Computed values

LAK predicts that YTaNi2Sn2 (space group R3m) (remark: doubtful: it includes the strain energy of another functional's geometry) has a ΔHf of -0.39 eV atom⁻¹.
DFT (r2SCAN) predicts that ordered Si₀.₂₅Ge₀.₇₅ (space group P3m1) has a calculated minimum vertical band gap of 0.400 eV.
hybrid DFT (HSE06) gives GeIr₂LaSi (space group I4mm) a lowest zone-center optical phonon frequency (negative if imaginary) of 115.9 cm⁻¹.
DFT (r2SCAN) gives Ir₂Ni (space group Cmcm) an average DOS within approximately ±0.2 eV of the Fermi level of 1.111 states/eV per atom, a GH of 162.6 GPa, a VRH Young's modulus of 418.2 GPa, a Poisson's ratio (Hill) of 0.286, an aggregate compressional wave velocity VP of 5.378 km/s and a transverse elastic wave velocity in the polycrystal of 2.945 km/s.
hybrid DFT (HSE06) gives CoGe₂Hf (space group P4/nmm) an elastic stiffness coefficient c33 of 212.9 GPa, an elastic stiffness coefficient c44 of 108.3 GPa, a Poisson's ratio (Hill) of 0.236, an aggregate compressional wave velocity VP of 5.145 km/s, a transverse elastic wave velocity in the polycrystal of 3.025 km/s and a Debye temperature from elastic wave velocities of 399.6 K.
DD-RSH-CAM gives Xe (space group Fmmm) a calculated band-gap energy of 10.43 eV. Experimentally, Xe (fcc, Fm-3m) has a band gap of 9.3 eV.
SevenNet-l3i5 (machine-learned potential) gives Cu₅Ti₃ (space group P4/mmm) a ΔHf of -0.11 eV atom⁻¹.
DFT (r2SCAN) gives Hg₂Te₇Zn₅ (space group I4̄m2) a K0 of 47 GPa.